At the r2SCAN level, LiMgAg6 in No. 225 shows a bulk modulus of 82 GPa. According to r2SCAN, PaB12 in P63/mmc has a bulk modulus of 239 GPa. At the r2SCAN level, K2Pb3ThF12 in P-6 shows a bulk modulus of 59 GPa. According to r2SCAN+rVV10, RuAsSe in P-1 has a bulk modulus of 152 GPa.